La2Ni4SnAs3 (P-4m2) | DFT-r2SCAN | ε_2^inter(3 eV): 9.7 | ε_2^inter(5 eV): 7.9
Hf2AuC (P63/mmc) | DFT-r2SCAN | ε_2^inter(0.5 eV): 34 | ε_2^inter(0.75 eV): 28 | ε_2^inter(1 eV): 33 | ε_2^inter(1.25 eV): 21 | ε_2^inter(1.5 eV): 20 | ε_2^inter(2 eV): 14
YNiPdIn (F-43m) | DFT-r2SCAN | ε_2^inter(0.5 eV): 71 | ε_2^inter(0.75 eV): 63 | ε_2^inter(1 eV): 27 | ε_2^inter(1.25 eV): 14 | ε_2^inter(1.5 eV): 12 | ε_2^inter(2 eV): 13
CaRhZn (Imma) | DFT-r2SCAN | ε_2^inter(0.5 eV): 61 | ε_2^inter(0.75 eV): 52 | ε_2^inter(1 eV): 37 | ε_2^inter(1.25 eV): 29 | ε_2^inter(1.5 eV): 24 | ε_2^inter(2 eV): 16
Hf2Pd2Au (Cmcm) | DFT-r2SCAN | ε_2^inter(0.5 eV): 63 | ε_2^inter(0.75 eV): 49 | ε_2^inter(1 eV): 23 | ε_2^inter(1.25 eV): 15 | ε_2^inter(1.5 eV): 14 | ε_2^inter(2 eV): 10
RhAuBi4 (P4/mmm) | r2SCAN+rVV10 | ε_2^inter(0.5 eV): 87 | ε_2^inter(0.75 eV): 70 | ε_2^inter(1 eV): 30 | ε_2^inter(1.25 eV): 28 | ε_2^inter(1.5 eV): 23 | ε_2^inter(2 eV): 24
LaPt4Cu (P-6m2) | DFT-r2SCAN | ε_2^inter(3 eV): 14 | ε_2^inter(5 eV): 7.1
Ag2BiTe3 (Cmcm) | r2SCAN+rVV10 | ε_2^inter(3 eV): 12 | ε_2^inter(5 eV): 5.0
CaPt2Al3 (C2/m) | DFT-r2SCAN | ε_2^inter(3 eV): 5.6 | ε_2^inter(5 eV): 5.7
Ca4Pt (Pm-3m) | DFT-r2SCAN | ε_2^inter(0.5 eV): 39 | ε_2^inter(0.75 eV): 50 | ε_2^inter(1 eV): 35 | ε_2^inter(1.25 eV): 24 | ε_2^inter(1.5 eV): 13 | ε_2^inter(2 eV): 5.7
Sr2Cu3Ge (Fmmm) | DFT-r2SCAN | ε_2^inter(0.5 eV): 26 | ε_2^inter(0.75 eV): 26 | ε_2^inter(1 eV): 37 | ε_2^inter(1.25 eV): 31 | ε_2^inter(1.5 eV): 28 | ε_2^inter(2 eV): 11
Sr3Cu2Ga9 (Immm) | DFT-r2SCAN | ε_2^inter(3 eV): 15 | ε_2^inter(5 eV): 5.2
BaAu2ZnAl (I-4m2) | DFT-r2SCAN | ε_2^inter(0.5 eV): 53 | ε_2^inter(0.75 eV): 27 | ε_2^inter(1 eV): 25 | ε_2^inter(1.25 eV): 23 | ε_2^inter(1.5 eV): 26 | ε_2^inter(2 eV): 19
HoBe13 (Fm-3c) | DFT-r2SCAN | ε_2^inter(0.5 eV): 56 | ε_2^inter(0.75 eV): 19 | ε_2^inter(1 eV): 14 | ε_2^inter(1.25 eV): 14 | ε_2^inter(1.5 eV): 14 | ε_2^inter(2 eV): 17
MgAg2Zn9 (P6/mmm) | DFT-r2SCAN | ε_2^inter(3 eV): 8.9 | ε_2^inter(5 eV): 1.9
Hf4IrAg (P4/mmm) | DFT-r2SCAN | ε_2^inter(0.5 eV): 45 | ε_2^inter(0.75 eV): 50 | ε_2^inter(1 eV): 38 | ε_2^inter(1.25 eV): 28 | ε_2^inter(1.5 eV): 26 | ε_2^inter(2 eV): 20
MgCoB (P4/nmm) | DFT-r2SCAN | ε_2^inter(3 eV): 9.3 | ε_2^inter(5 eV): 9.2
Ag6In (R-3) | DFT-r2SCAN | ε_2^inter(0.5 eV): 71 | ε_2^inter(0.75 eV): 42 | ε_2^inter(1 eV): 23 | ε_2^inter(1.25 eV): 14 | ε_2^inter(1.5 eV): 7.2 | ε_2^inter(2 eV): 3.8
Y2Ni4Al3 (Cmce) | DFT-r2SCAN | ε_2^inter(3 eV): 11 | ε_2^inter(5 eV): 7.2
YNi4Ag (F-43m) | DFT-r2SCAN | ε_2^inter(3 eV): 9.2 | ε_2^inter(5 eV): 6.5
ScHf2N3 (P-3m1) | DFT-r2SCAN | ε_2^inter(0.5 eV): 50 | ε_2^inter(0.75 eV): 21 | ε_2^inter(1 eV): 6.6 | ε_2^inter(1.25 eV): 3.1 | ε_2^inter(1.5 eV): 1.7 | ε_2^inter(2 eV): 0.73
BaIn4Sn2 (Cmmm) | DFT-r2SCAN | ε_2^inter(3 eV): 15 | ε_2^inter(5 eV): 2.6
CoRhAl2 (P4/mmm) | DFT-r2SCAN | ε_2^inter(3 eV): 9.4 | ε_2^inter(5 eV): 6.7
SrCu5Ga2 (Immm) | DFT-r2SCAN | ε_2^inter(3 eV): 6.3 | ε_2^inter(5 eV): 6.0